Computed values

LAK on r2SCAN geometries run on underdense amorphous InGaZnO4 of density 4.75 g/cm³, O atom (bonded to 1 In, 1 Ga and 1 Zn at 1.87 to 2.09 Å), defect-free, melt-quenched sample 2 (remark: such values missed their lab check; a learned potential made the glass) finished: quadrupole coupling C_Q of ¹⁷O = 4.83 MHz